Simulation summary

[r²SCAN] amorphous In-Ga-Zn oxide (In:Ga:Zn = 5:1:6), Zn atom (bonded to 4 O; to 5 O without the defect; 3.75 Å from the defect) at interstitial H (charge -1; as a hydroxyl; nearest metals Zn at 2.4 Å, In at 2.6 Å, In at 2.8 Å, In at 2.9 Å and In at 3.1 Å) (remark: not checked against measurements; a learned potential made the glass; metals trap two of the electrons, and in HSE06 such forms are almost never as stable as charge +1; includes a lasting rearrangement of the glass; without the cell's charged background, about 0.2 eV higher per unit of positive charge; with the core hole its sign may differ): initial-state Zn 1s binding-energy shift (relative to its element's mean in the defect-free film) = 0.57 eV, initial-state Zn 1s binding-energy shift (relative to the same atom without the defect) = 0.27 eV
[RPBE on r2SCAN geometries] Ta interstitial in a-W4N, relaxed from the largest voids, site-averaged (remark: the same calculation in r2SCAN missed its lab check; a learned potential made the glass; single hops understate the barrier to diffusion): barrier of the easiest single hop = 2.58 eV, solution energy at the easiest hop's saddle (against bulk Ta) = 2.95 eV
[harmonic transition-state theory on rev-vdW-DF2] reaction Al(CH3CH(CH2)CH3)(EtCp)* → Al(CH3CH(CH2)CH3)* + (EtCp)* on Al/Co-terminated CoAl(110) (remark: this method missed its lab check on barriers; the program warned about an electronic state): log10 of the forward rate constant in s⁻¹ (200 °C) = 8.2, log10 of the forward rate constant in s⁻¹ (300 °C) = 9.1, log10 of the forward rate constant in s⁻¹ (400 °C) = 9.8
[r2SCAN with HSE06 band edges] alpha-aluminum oxide, substitutional hydrogen impurity at the oxygen site (H_O) (remark: the carriers may be the host's own; a charge may not be stable; the host's gap may be too narrow; the carriers probably lie mostly on the host's atoms; this method missed its lab check): transition level above valence band (+1/0) = 7.04 eV, transition level below conduction band (+1/0) = 1.07 eV, transition level above valence band (0/-1) = 7.16 eV, transition level below conduction band (0/-1) = 0.95 eV
[GGA-PBEsol] rutile TiO2 with 1 Sn for Ti in 8 formula units, (101) film clamped to the lattice of MoO2, space group P1, the ideal rutile cell's axes (remark: not checked against measurements; for one orientation of the dopants; the cell is polar, so this may be a frozen ferroelectric's response; undoped rutile TiO2 comes out much too soft; includes local shifts around the defects): ionic polarization from formal charges = 6.6 μC/cm²
[B3LYP-D4/C-PCM] second intermediate in the aqueous cleavage of the Ge-O bond of Ge(OH)3-OSiH3 (a cluster model of SiGe's oxide) by HF2⁻ with NH4⁺, 3 further explicit waters, etchant at 1 mol/L, its parts already together, associative path; at this point: adduct: Ge-O distance (bond to the leaving group) = 2.095 Å, Ge-F distance (new bond) = 1.828 Å, angle between the new bond and the bond to the leaving group = 175 degrees
[LDA] Sr-substituted polar orthorhombic HfO2 with Sr on 3.12% of cation sites and 1.56% of the O sites vacant to compensate it, (111) film, equibiaxial strain -2%, one SQS realization (Hf31SrO63), lowest unconstrained path found for polarization switching in 32 f.u. (remark: not checked against measurements): switching barrier = 28.9 meV per formula unit
[HSE06-D3(BJ)//r2SCAN+rVV10] a-HfO2 with 6.7 OH/nm², reaction O-Hf(NMe2)3* + H2O → O-Hf(NMe2)2(OH)* + HNMe2 (co-reactant's ligand exchange; following O-H* + Hf(NMe2)4 → O-Hf(NMe2)3* + HNMe2; the grafted Hf is bonded to one O and one OH of the surface), 1.19 nm² surface cell (remark: r2SCAN+rVV10 missed its lab check on barriers; a barrierless path may exist; one patch of a glass that a learned potential made; the barrier may be largely the molecule's release from another site): activation barrier (from the adsorbed state) = 0.24 eV, transition-state energy (relative to the separated reactants) = -0.54 eV, reverse barrier (from the adsorbed products) = 0.80 eV, overall barrier (largest rise from any state to a later one, desorption included) = 0.54 eV
[r²SCAN] amorphous gallium zinc oxide with an atomic Ga:Zn ratio of 1:1, Zn atom (with a share of the trapped electrons; neighbours O at 2.00, 2.01 and 2.06 Å; nearest metal Ga at 2.56 Å; 1.79 Å from the defect) at an O vacancy (charge 0; the missing O was bonded to 1 Ga and 3 Zn; nearest metals Zn at 1.5 Å, Ga at 1.7 Å, Zn at 1.8 Å, Zn at 2.5 Å and Ga at 3.3 Å) (remark: such values missed their lab check; a learned potential made the glass; the sign means little, as η is near 1): quadrupole coupling C_Q of ⁶⁷Zn = 15.4 MHz, field-gradient asymmetry η = 0.92
[HSE06 on r2SCAN geometries] amorphous In-Ga-Zn oxide (In:Ga:Zn = 2:1:2), In atom (bonded to 6 O; 3.60 Å from the defect) at an O vacancy holding one H (charge -1; as H on metal; the missing O was bonded to 1 In, 1 Ga and 1 Zn; nearest metals Ga at 1.8 Å, Zn at 2.0 Å, In at 2.5 Å, Zn at 3.0 Å and Zn at 3.3 Å) (remark: such values missed their lab check, which had only other elements; a learned potential made the glass; it may ionize in a larger cell; metals trap two of the electrons, and in HSE06 such forms are almost never as stable as charge +1; includes a lasting rearrangement of the glass): quadrupole coupling C_Q of ¹¹⁵In = -159 MHz
[LDA] rutile TiO2 with 1 Al for Ti and 1 interstitial H in 8 formula units, lowest arrangement found, (110) film clamped to the lattice of RuO2, space group P1, the ideal rutile cell's axes a ≤ b, single domain at 0 K and fixed strain (remark: the same calculation in r2SCAN+rVV10 missed its lab check; the cell is polar, so this may be a frozen ferroelectric's response; undoped rutile TiO2 comes out much too soft): lowest principal static permittivity = 56.9, middle principal static permittivity = 117, highest principal static permittivity = 187
[RPBE//rev-vdW-DF2] reaction cyclo[C(CH3)CH2CH2CHCH]* → MeCpH* + H* on Rh(111), MeCpH: 1-methylcyclopentadiene (remark: not checked against measurements): reaction energy (each species adsorbed separately) = -0.30 eV